First-principles data

At the DFT (r2SCAN) level, Y3Mg2Rh3Zn (Amm2) shows a states at the Fermi level per eV per atom of its element (Y 4d) of 0.66, a states at the Fermi level per eV per atom of its element (Rh 4d) of 0.29 and a states at the Fermi level per eV per atom of its element (Zn 3d) of 0.008.
According to DFT (r2SCAN), LaInAl (Immm) has an elastic constant (C11) of 140 GPa, an elastic constant (C12) of 31.3 GPa, an elastic constant (C13) of 42.0 GPa, an elastic constant (C22) of 75.5 GPa, an elastic constant (C23) of 32.4 GPa and an elastic constant (C33) of 141 GPa.
At the r2SCAN+rVV10 level, AgTeS$_{2}$O$_{8}$ (C2/m) shows a bulk over shear modulus of 2.36, a longitudinal sound speed of 3.64 km/s, a transverse sound speed of 1.89 km/s, a mean sound speed of 2.12 km/s, a Debye temperature of 263 K and a minimum lattice thermal conductivity of 0.72 W/(m K).
According to r2SCAN+rVV10, BaSb2F12 (P-1) has an electron mass (at 6° from [111]) of 0.77 m_e, an electron mass (at 11° from [1−10]) of 0.81 m_e and an electron mass (at 14° from [11−1]) of 0.84 m_e.